Calculated properties

Y4C5 (Pbam), (100) surface, ending in Y over C by DFT-r2SCAN -> specific surface energy 1.39 J/m^2
NiAs-type RhTe, (10-10)-oriented surface, Te-terminated, with 2 Rh beneath by DFT-r2SCAN -> specific surface energy 0.52 J/m^2
monoclinic CuYCaTe₃ (P2₁/m), (0 0 1)-oriented surface, terminated by 2 Te, with Y beneath by r²SCAN+rVV10 -> specific surface energy 0.42 J/m^2
monoclinic SnVNi₂ (C2/m), (1 0 -1)-oriented surface, terminated by half a layer of Ni, with VSn beneath by DFT-r2SCAN -> specific surface energy 1.83 J/m^2
B2 PdSc, (1 0 0)-oriented surface, terminated by half a layer of Pd, with Sc beneath by DFT-r2SCAN -> specific surface energy 1.67 J/m^2
tetragonal InF (P4/nmm), (1 0 0)-oriented surface, terminated by half a layer of InF, with InF beneath by r²SCAN+rVV10 -> specific surface energy 0.37 J/m^2
orthorhombic Mn₃SiO₄F₂ (Pnma), (0 1 0)-oriented surface, Mn-terminated, with F beneath by r²SCAN+U -> specific surface energy 0.91 J/m^2
Ge(SeO3)2 (P21/c), (001) surface, ending in O over Se by DFT-r2SCAN -> specific surface energy 0.67 J/m^2
monoclinic C₂H₄LiO₅P (P2₁/c), (0 2 1)-oriented surface, terminated by half a layer of H, with LiO beneath by r²SCAN+rVV10 -> specific surface energy 0.37 J/m^2
monoclinic GaY₆Te₅ (C2/m), (1 0 -1)-oriented surface, Y-terminated, with Y₄GaTe₅ beneath by r²SCAN+rVV10 -> specific surface energy 0.68 J/m^2
NdNiAl4 (Cmcm), (100) surface, ending in NdNiAl4 over NdNiAl4 by DFT-r2SCAN -> specific surface energy 1.46 J/m^2
monoclinic NbBaF₇ (P2₁/m), (1 0 -1)-oriented surface, F-terminated, with 2 F, F, Nb, Ba and 2 F beneath by DFT-r2SCAN -> specific surface energy 0.38 J/m^2
tetragonal Mn₂SmSi₂ (I4/mmm), (1 0 3)-oriented surface, Mn-terminated, with Si beneath by DFT-r2SCAN -> specific surface energy 1.28 J/m^2
monoclinic TiSi₂O₆ (C2/c), (1 1 -1)-oriented surface, O-terminated, with Si beneath by DFT-r2SCAN -> specific surface energy 1.08 J/m^2
tetragonal CuBiOTe (P4/nmm), (1 0 1)-oriented surface, Bi-terminated, with CuO beneath by DFT-r2SCAN -> specific surface energy 0.37 J/m^2
SiAsTe3 (R-3), (10-17) surface, ending in Te over Te (out of SiTe), Si (out of SiTe), As, Te and Te by r²SCAN+rVV10 -> specific surface energy 0.29 J/m^2